First-principles data

HSE06 hybrid DFT predicts that monoclinic BaSiS3 (space group C2/m, monoclinic) has an average distance between Si and its 4 nearest neighbours of 2.118 Å.

HSE06 hybrid DFT gives monoclinic Mg2Cu4SiGeS6Se2 (space group Cm, monoclinic) an average distance between Si and its 4 nearest neighbours of 2.178 Å and an average distance between Ge and its 4 nearest neighbours of 2.263 Å.

DFT (PBEsol) predicts that monoclinic Sn8Ge4Pb3Si (space group Pm, monoclinic) has an average distance between Si and its 4 nearest neighbours of 2.667 Å and an average distance between Pb and its 4 nearest neighbours of 2.846 Å.

r2SCAN meta-GGA gives gittinsite (CaZrSi2O7) an average distance between Si and its 4 nearest neighbours of 1.631 Å.

r2SCAN meta-GGA gives monoclinic Cu4SnSiS6 (space group Cm, monoclinic) an average distance between Si and its 4 nearest neighbours of 2.176 Å and an average distance between Sn and its 4 nearest neighbours of 2.457 Å.